According to optB88-vdW//rev-vdW-DF2, the dissociation of adsorbed SiCl3I into adsorbed SiCl3 and I on the Si/Ti-terminated Ti5Si3(0001) surface (remark: the same calculation in rev-vdW-DF2 missed its lab check; the program warned about an electronic state; it probably has a faster way to split) has a barrier height from the adsorbed reactant to the transition state of 0.26 eV and a transition-state energy referenced to the vapour-phase reactant of -2.35 eV.